PBEsol+U predicts that MnSiN2 (manganese silicon nitride) in Pna2_1, No. 33 (ferromagnetic (001) planes stacked antiferromagnetically) has a net magnetic moment μ of 0.00 Bohr magnetons per atom. LDA predicts that SbVS4 in P-6m2 (on the lattice of SbVSe4) has a calculated band gap E_g of 0.00 eV.